DFT results

| Compound | System | Theory | Remark | Core-level Zn 2p binding-energy shift (relative to its element's mean in the defect-free film) [eV] |
|---|---|---|---|---|
| amorphous InGaZnO₄ | Zn atom (neighbours O at 1.93, 2.06, 2.07, 2.17 and 2.22 Å; nearest metal Zn at 2.66 Å), defect-free, melt-quenched sample 8 | r²SCAN ΔSCF | not checked against measurements; a learned potential made the glass | 0.01 |